r²SCAN+rVV10 predicts that AlMe3 adsorbed on bare Ni(111) (molecularly adsorbed at 1.20 per nm²) (remark: at best metastable, as a reacted form is lower in r2SCAN+rVV10) has a shortest Al(adsorbate)-Ni(surface) bond length of 2.37 angstrom, a shortest C(adsorbate)-Ni(surface) bond length of 2.10 angstrom, a largest change in Al-C bond length on adsorption of 0.235 angstrom and a largest change in C-H bond length on adsorption of 0.017 angstrom.

rev-vdW-DF2 gives Al(dmap) adsorbed on Al/Ni-terminated NiAl(110) (dmap: 1-dimethylamino-2-propoxide) a shortest adsorbate-to-substrate Al–Ni bond distance of 2.38 angstrom, a shortest bond between an Al atom of the adsorbate and an Al atom of the surface of 2.86 angstrom, a length of the longest C-C bond within the adsorbed species of 1.53 angstrom, an internal Al-O bond length of the adsorbate of 1.75 angstrom, an internal C-O bond length of the adsorbate of 1.41 angstrom and an internal Al-N bond length of the adsorbate of 2.12 angstrom.